{"compound": "amorphous In-Ga-Zn oxide (In:Ga:Zn = 4:1:1)", "system": "O atom (bonded to 2 In and 2 Zn at 1.89 to 2.17 Å), defect-free, quenched sample 1", "method": "LAK on r²SCAN geometries", "remark": "such values missed their lab check; a learned potential made the glass", "¹⁷O quadrupolar coupling constant C_Q [MHz]": 2.27}
{"compound": "ZnO (P63mc) with Hf on 6.25% of the Zn sites (2.6×10²¹ cm⁻³)", "system": "periodic array of neutral dopants, at the undoped r2SCAN lattice, no spin-orbit coupling", "method": "r²SCAN", "remark": "not checked against measurements", "doping-induced valence band edge shift (aligned at the host cores) [eV]": 0.042, "spectral weight P_Km(k) of the valence band edge state [%]": 67, "Hf character of the VBM [%]": 0.1, "doping-induced conduction band edge shift (aligned at the host cores) [eV]": -0.163, "band-unfolding weight of the CBM state [%]": 97, "hafnium character of the conduction band edge [%]": 3.2}
{"compound": "B at the Σ3 (111)[1-10] symmetric tilt grain boundary (coherent twin) in fcc Ir", "system": "interstitial, 3.12 solute atoms per nm²", "method": "r²SCAN", "remark": "the solute's site lies off the boundary plane", "min. B-Ir interatomic distance, d_min [Å]": 2.05, "q_Bader(B solute) [e]": 0.40, "extra boundary-normal displacement of the grains compared with the clean boundary (positive = expansion) [Å]": 0.16}
{"compound": "gas-phase dissociative electron attachment e⁻ + SiCpCl2 → SiCpCl + Cl⁻", "method": "PBE0-D3(BJ)//ωB97X-D3(BJ)", "remark": "not checked against measurements", "thermochemical threshold at 0 K [eV]": -0.90}
{"compound": "polar orthorhombic (Pca21) ZrO2 with Mg on 3.12% of the cation sites and compensating vacancies on 1.56% of the O sites", "system": "(111) film at +2% biaxial strain, one quasi-random Zr31MgO63 cell, uniform polarization reversal with the polar and spacer layers swapping roles", "method": "r²SCAN+rVV10", "remark": "this method missed its lab check; real films switch at far lower fields", "forward-switching intrinsic E_c, from the steepest gradient of the energy–polarization path [MV/cm]": 6.3, "E_c,int from the path's maximum slope, backward direction [MV/cm]": 5.3}
{"compound": "amorphous gallium-zinc oxide (5:1 Ga:Zn)", "system": "Ga atom (bonded to 4 O; to 5 O without the defect; 3.23 Å from the defect) at an O vacancy (charge +2; the missing O was bonded to 3 Ga and 1 Zn; nearest metals Ga at 1.9 Å, Zn at 2.4 Å, Ga at 2.4 Å, Ga at 2.5 Å and Ga at 3.2 Å)", "method": "LAK on r²SCAN geometries", "remark": "such values missed their lab check; a learned potential made the glass", "⁷¹Ga quadrupolar coupling constant C_Q [MHz]": -18.8}
{"compound": "OH-terminated amorphous SiO2 (4.1 OH nm⁻²)", "system": "etch step (*O)3SiF + HBr(g) → (*O)2SiBrF + *OH (HBr breaking the Si-O back bond), reacting Si: initial d(Si-F) = 1.56 Å, d(Si-O) = 1.61, 1.62, 1.63 Å, 1.63 Å bond broken, 1.45 nm² supercell", "method": "transition-state theory on RPBE//r²SCAN+rVV10", "remark": "r2SCAN+rVV10 missed its lab check on barriers; one patch of a glass that a learned potential made; one site of one small amorphous model; the surface is metastable, as it has a lower form", "log base 10 of the number of barrier crossings per second per open site from the gas at 25 °C and 1 Torr": -18.9, "log base 10 of the number of barrier crossings per second per open site from the gas at 250 °C and 1 Torr": -9.8, "log base 10 of the number of barrier crossings per second per open site from the gas at 600 °C and 1 Torr": -4.8}
{"compound": "gas-phase dissociative electron attachment e⁻ + Ru(acac)(cod) → Ru(cod)⁻ + acac", "system": "acac: acetylacetonato, cod: 1,5-cyclooctadiene", "method": "B2GP-PLYP-D3(BJ)//ωB97X-D3(BJ)", "remark": "not checked against measurements", "thermochemical threshold at 0 K [eV]": 4.07}
{"compound": "gaseous SnMe3(OSiMe3)", "system": "name: trimethyl(trimethylsiloxo)tin", "method": "ωB97M-V//ωB97X-D3(BJ)", "C 2p character of the vertically ionized orbital [%]": 44, "O 2p character of the vertically ionized orbital [%]": 43, "root-mean-square (RMS) radius of the orbital from which the electron is removed in vertical ionization [Å]": 2.2}
{"compound": "reaction of H2O with Si(SiH3)2(OSiH3)2 in water to give Si(OH)(SiH3)(OSiH3)2 and SiH4", "system": "1 mol dm⁻³ in pure water, undissociated forms, no explicit solvent", "method": "r²SCAN-D4/SMD//B3LYP-D4", "remark": "checked against only a few measurements", "Δ_rG(25 °C) [kJ mol⁻¹]": -123.3}
{"compound": "MoO(C6H6) adsorbed on Mo(321)", "method": "rev-vdW-DF2", "shortest bond between an Mo atom of the adsorbate and an Mo atom of the surface [Å]": 2.42, "nearest-neighbour C_ads–Mo_surf distance [Å]": 2.19, "nearest-neighbour O_ads–Mo_surf distance [Å]": 2.03, "Mo–C bond distance in the adsorbate [Å]": 2.57, "longest C-C bond length in the adsorbate [Å]": 1.49, "Mo–O bond distance in the adsorbate [Å]": 2.07}
{"compound": "SiC", "space_group": "P6_3mc", "system": "carbon occupying the silicon site at a triple Shockley fault with (5,3) stacking on the (0001) plane, 4H stacking, Zhdanov numbers ordered toward the Si-polar face, net charge 0, vs. its bulk k site", "method": "PBEsol on rescaled r²SCAN geometries (VASP)", "remark": "not checked against measurements", "relative energy of the site in a cubic-stacked layer 0.9 Å from the fault centre towards the anion-terminated face [eV]": 0.023, "site energy at 1.6 Å from the fault center toward the cation face (hexagonal stacking) [eV]": 0.043, "segregation energy in a cubic-stacked layer 4.1 Å from the fault centre towards the cation face [eV]": -0.010}
{"compound": "isolated Cu⁰–Re⁰ atom pair", "system": "most stable electronic state found", "method": "scalar-relativistic r²SCAN", "HOMO energy at 0.35 Å [eV]": -5.59, "HOMO energy at 0.4 Å [eV]": -6.10, "HOMO energy at 0.45 Å [eV]": -5.57, "HOMO energy at 0.5 Å [eV]": -4.99, "HOMO energy at 0.6 Å [eV]": -4.49, "HOMO energy at 0.7 Å [eV]": -5.17}
{"compound": "Ti(NH)I3* + H* → Ti(NH)I2* + HI* step on the (100) surface of TiN with mixed N/Ti termination", "method": "RPBE//rev-vdW-DF2", "remark": "only an estimate, as no saddle converged", "activation energy relative to the separately adsorbed reactants [eV]": 1.48}
{"compound": "polar orthorhombic (Pca21) ZrO2 with Lu on 12.5% of the cation sites and Ta on 12.5% of the cation sites", "system": "stress-free, one quasi-random Zr24Lu4Ta4O64 cell", "method": "HSE", "remark": "not checked against measurements", "B_H [GPa]": 190, "Hill-averaged shear modulus [GPa]": 103}
{"compound": "the gas-phase dissociative electron attachment e⁻ + Si(tBu)Cl2 → SiCl2⁻ + tBu", "method": "ωB97M-V//ωB97X-D3(BJ)", "remark": "not checked against measurements", "thermochemical threshold at 0 K [eV]": 0.47}
{"compound": "gaseous In(PH3)", "system": "name: (phosphine)indium", "method": "binary-encounter-Bethe (BEB) theory on Hartree-Fock orbitals with an ωB97M-V threshold", "remark": "not checked against measurements", "maximum of the total ionization cross section σ_ion(E) for electron collisions [Å²]": 10.5, "electron energy at the peak of the ionisation cross section [eV]": 54}
{"compound": "GaAs", "system": "O at the As position (O_As), q = -1, O relaxed off-site, no electron–phonon scattering, defect density 1e20 cm⁻³", "method": "PBEsol (partly with r²SCAN force constants) + T-matrix and Boltzmann transport", "remark": "the same calculation in r2SCAN missed its lab check on dopants that give free carriers; from a small supercell, whose images affect the defect strongly; rough, as an atom is too loosely held to be harmonic", "phonon thermal conductivity at 300 K with the defect's mass mismatch but unchanged force constants [W m⁻¹ K⁻¹]": 31.6}
{"compound": "amorphous indium gallium zinc oxide with an atomic ratio of In:Ga:Zn = 1:3:2", "system": "In atom (bonded to 5 O; 2.23 Å from the defect) at an O vacancy (charge 0; the missing O was bonded to 2 In and 1 Ga; nearest metals Ga at 1.6 Å, In at 1.7 Å, In at 2.2 Å, Zn at 2.7 Å and Ga at 2.7 Å)", "method": "r²SCAN", "remark": "such values missed their lab check, which had only other elements; a learned potential made the glass; the sign means little, as η is near 1", "¹¹⁵In quadrupole coupling C_Q (eQV_zz/h) [MHz]": 204, "quadrupole asymmetry parameter η": 0.91}
{"compound": "TiCp2Cl2 adsorbed on hydroxylated α-Al2O3(0001), with 15.3 bridging OH per nm²", "system": "undissociated, 0.73 molecules/nm²", "method": "r²SCAN+rVV10", "remark": "not checked against measurements", "ΔE_ads (negative means binding) [eV]": -1.01}
{"compound": "MoN", "space_group": "Pnma", "system": "vacancy-mediated Ag diffusion, on the Mo site, paired with a V_Mo, axes b < c < a", "method": "PBEsol on r²SCAN geometries", "remark": "the same calculation in r2SCAN missed its lab check; the perfect host can distort, which makes this less sure; a structure wasn't relaxed in its final electronic state", "extrinsic diffusion activation energy (fixed vacancy concentration) [eV]": 2.75}
{"compound": "unmodified HfO2(-111) in the monoclinic phase", "system": "ordered monolayer of the carboxylic acid C12H22O2 (R-COOH → RCOO* + H*, R = undec-10-enyl, H* on a surface anion), molecules packed at 2.29 per nm², 1 to a cell", "method": "rev-vdW-DF2", "remark": "this kind of calculation missed its lab check; such tilts were far too large", "tilt angle of the tails relative to the surface normal [degrees]": 68}
{"compound": "bare (111)-oriented rhodium surface", "system": "C atom (bonded to O and 2 C, and to Rh of the surface) of intact adsorbed acetone, θ = 1.01 nm⁻²", "method": "r²SCAN ΔSCF on r²SCAN+rVV10 geometries", "C 1s core-level binding energy relative to E_F (calibrated against one experimental peak) [eV]": 284.79}
{"compound": "Ce-doped polar orthorhombic HfO2 (Pca2₁) with Ce on 6.25% of cation sites", "system": "uniform switching through the tetragonal structure, (111) film, ε_biax = -1%, one quasirandom Hf30Ce2O64 cell", "method": "r²SCAN", "remark": "not checked against measurements", "switching barrier E_b [meV per formula unit]": 73.1, "energy difference between the reversed and initial states at fixed dopant positions [meV per formula unit]": 6.1, "ferroelectric polarization P_s along c, half of the total reversal 2P_s [μC/cm2]": 51.7}
{"compound": "Ta", "space_group": "Im-3m", "system": "relaxed [111] tensile loading at a fixed hydrostatic pressure of 8 GPa, with the pressurized crystal as the stress and strain reference", "method": "r²SCAN", "remark": "past the first instability in r2SCAN", "lateral strain normal to both the tensile axis and [1-10] at 37.5% elongation [%]": -9.0, "lateral strain normal to both the tensile axis and [1-10] at 40% elongation [%]": -9.6}
{"compound": "model native oxide of W: a-WO3, 4.1 OH nm⁻²", "system": "reaction O-[C3H9Si]* + HfCl4 → O-HfCl3* + [C3H9Si]Cl at a full inhibitor layer of (dimethylamino)trimethylsilane (bound by SiMe3(NMe2) + H* → SiC3H9* + C2H7N; 2.7 per nm²), surface cell area 1.46 nm²", "method": "ωB97M-V//r²SCAN+rVV10", "remark": "not checked against measurements; one patch of a glass that a learned potential made", "reaction energy from the separated reactants to the adsorbed products [eV]": 0.47, "ΔE_rxn (separated reactants → separated products) [eV]": 0.02}
{"compound": "amorphous InGaZnO4 (cooled at 3 K/ps)", "system": "Ga atom (neighbours O at 1.85, 1.87 and 1.87 Å; nearest metal Ga at 3.15 Å; 1.87 Å from the defect) with the most spin in its sphere at an O vacancy (charge +1; the missing O was bonded to 1 In, 1 Ga and 1 Zn; nearest metals Ga at 1.9 Å, In at 2.1 Å, Zn at 2.2 Å, Ga at 3.6 Å and Ga at 3.7 Å)", "method": "LAK on r²SCAN geometries", "remark": "a learned potential made the glass; this form is never the stable one in HSE06", "s-orbital spin population in the atom's PAW sphere [electrons]": 0.128, "p-orbital spin population in the atom's PAW sphere [electrons]": 0.108, "d contribution to the atomic spin moment inside the PAW sphere [electrons]": 0.001}
{"compound": "the transition state of the gas-phase addition WOF4 + HI → W(OH)F4I", "system": "singlet path", "method": "ωB97X-D3(BJ)", "distance between the H and I atoms of the bond being broken [Å]": 1.78, "Mayer bond index of the breaking H···I bond": 0.66, "d(W–I) of the forming bond [Å]": 2.90, "Mayer bond order between the bond-forming W and I atoms": 0.57, "d(H–O) of the forming bond [Å]": 1.37, "Mayer bond order between the bond-forming H and O atoms": 0.26}
{"compound": "bare Si(100), with buckled dimers (p(2×2))", "system": "O atom (bonded to C, and to Si of the surface; O-C 1.31 Å, O-surface Si 1.83 Å) of intact adsorbed W(CO)6, coverage 0.85 per nm²", "method": "r²SCAN on r²SCAN+rVV10 geometries", "remark": "at best metastable, as a reacted form is lower", "initial-state Bader charge of O (no core hole) [e]": -1.31}
{"compound": "sudburyite (PdSb)", "system": "structure optimized with r2SCAN", "method": "r²SCAN + SOC", "ballistic conductance per unit area across the (0001) plane [×10¹⁵ S/m²]": 0.752, "ballistic conductance per unit area across the (10-10) plane [×10¹⁵ S/m²]": 0.705, "ballistic conductance per unit area across the (11-20) plane [×10¹⁵ S/m²]": 0.729, "ballistic conductance per unit area across the (10-11) plane [×10¹⁵ S/m²]": 0.711}
{"compound": "amorphous indium-zinc oxide (1:1 In:Zn)", "system": "Zn atom (bonded to 4 O; 2.87 Å from the defect) at interstitial H (charge +1; as a hydroxyl; nearest metals Zn at 2.3 Å, Zn at 2.5 Å, In at 2.6 Å, Zn at 2.9 Å and In at 2.9 Å)", "method": "LAK on r²SCAN geometries", "remark": "such values missed their lab check; a learned potential made the glass", "QCC C_Q for Zn-67 [MHz]": -14.9}
{"compound": "gas-phase electron-impact dissociative ionization AlH2(AsH3) + e⁻ → H⁺ + AlH(AsH3) + 2e⁻", "method": "PBE0-D3(BJ)//ωB97X-D3(BJ)", "remark": "not checked against measurements", "thermochemical threshold at 0 K [eV]": 15.99}